Simulation summary

Calculations on the reaction O-[C3H9Si]* + Ru(EtCp)2 → O-Ru(EtCp)* + [C3H9Si]EtCp (Ru(EtCp)2 = bis(ethylcyclopentadienyl)ruthenium) at a full inhibitor layer of (diethylamino)trimethylsilane (bound by SiMe3(NEt2) + H* → SiC3H9* + C4H11N; 0.7 per nm²) on SiOCH, modeled as methylated amorphous SiO2 with 2.8 Si-CH3 and 1.4 OH per nm² (in-plane cell area 1.45 nm², pressure of the gas 10 Pa) with transition-state theory on ωB97M-V//r2SCAN+rVV10 (remark: not checked against measurements; from a constrained structure, not a true saddle; one patch of a glass that a learned potential made; the slab may have a lower form; with estimated vibrations) yield a log10(k/s⁻¹) from the adsorbed state at 250 °C of -29.7.